NbRh<sub>3</sub> (space group Pm-3m) by r²SCAN (remark: not checked against measurements) -> (ħω_p)² 33.2 eV²
Ge(100)-p(2×2) + 12.5 Br/nm², adsorbed on the bare buckled-dimer surface, simulation cell with a 1.28 nm² cross-section parallel to the surface by r²SCAN+rVV10 (remark: a rebuilt layer, which a real surface needn't reach) -> q_Ge from Bader analysis before modification, averaged over surface Ge that will bond to 1 added Br 0.00 e, final-state mean Bader charge of surface germanium bonded to 1 added Br 0.39 e, mean Ge–Ge back-bond length before modification, for back bonds that stay intact, surface Ge bonded to 1 of the added Br 2.495 Å, mean bond distance from surface Ge carrying 1 added Br to its back-bonded Ge neighbours, intact bonds, after modification 2.471 Å
amorphous form of InGaZnO<sub>4</sub>, O atom (bonded to 1 Ga and 2 Zn; 3.97 Å from the defect) at an O vacancy (charge 0; the missing O was bonded to 1 In, 1 Ga and 1 Zn; nearest metals Zn at 1.6 Å, Ga at 1.9 Å, In at 1.9 Å, Ga at 2.6 Å and Ga at 3.0 Å) by HSE06 on r²SCAN geometries (remark: such values missed their lab check; a learned potential made the glass) -> ¹⁷O C_Q 4.25 MHz
a-InZnO (In:Zn = 1:5), In atom (bonded to 5 O; to 6 O without the defect; 2.58 Å from the defect) at an O vacancy (charge +2; the missing O was bonded to 3 In and 2 Zn; nearest metals In at 2.5 Å, In at 2.5 Å, Zn at 2.5 Å, In at 2.6 Å and Zn at 2.7 Å) by r²SCAN (remark: such values missed their lab check, which had only other elements; a learned potential made the glass) -> C_Q(¹¹⁵In) 150 MHz, electric field gradient asymmetry parameter 0.55